{"formula": "α-quartz GeO2", "sg": "P3121", "case": "S_O defect", "xc": "DD-RSH-CAM", "remark": "this charge state isn't settled", "shortest S–Ge bond length, q = 0 [Å]": 2.14, "off-center displacement of S (charge state 0) [Å]": 0.60}